Q: What does r²SCAN give for cubic Co4CuSe8 (#216) (-1.2% uniaxial strain along [001])?
A: The N(E) within ~0.4 eV of EF is 0.503 states/eV per atom, the energy relative to the unstrained structure is 0.540 meV atom⁻¹ and the uniaxial normal stress (compression negative) is -0.800 GPa.

Q: What does LDA give for trigonal ZrVN2 (#156) (-1% biaxial strain in the (0001) plane)?
A: The N(E) within ~0.4 eV of EF is 0.622 states/eV per atom.